First-principles data

TASK predicts that Hf2SnGeO8 [I-4m2] has a hole mass (harmonic mean over directions) of 1.569 m_e.
SCAN+rVV10 gives Ag4OSe [P4mm] (remark: doubtful) a hole mass (harmonic mean over directions) of 0.469 m_e.
DFT (LDA) predicts that MgZn4S4Te [P1] has a hole mass (harmonic mean over directions) of 0.376 m_e and an energy of mixing from Zn5S4Te and Mg5S4Te in the I-4 structure of 12.45 meV/atom.
DFT-r2SCAN gives CaCd2Ga2N4 [Cm] a hole mass (harmonic mean over directions) of 0.322 m_e.